Computed values

[PBEsol ΔSCF on r²SCAN+rVV10 geometries] (001)-oriented monoclinic HfO2 after surface hydroxylation (7.6 × 10¹⁴ OH/cm² in bridging sites), C atom (in C6H16HfN2; bonded to 3 H and N; one of 2 alike) of the adsorbed product of the step O-H* + O-Hf(NEtMe)3* → (O)2Hf(NEtMe)2* + HNEtMe (earlier: Hf(NEtMe)4 binds at O-H and loses NEtMe as HNEtMe), θ = 0.95 nm⁻² (remark: its lab check passed, but had no case like this; the product may have lower forms): C 1s core-level binding energy (CLBE, from the surface's pre-adsorption vacuum level, aligned to one measured peak) = 290.36 eV
[HISS] amorphous InGaZnO4 after uptake of one water molecule (molecular, or dissociative to give two OH), at a site beside a void where it rests at charge 0 as two hydroxyls, with O bonded to Ga at 1.87 Å, In at 2.23 Å, and O bonded to Zn at 1.99 Å, In at 2.12 Å (remark: a learned potential made the glass; not checked against measurements, and a related check on crystals missed; one site in one model): energy of two hydroxyls relative to the intact molecule = -0.21 eV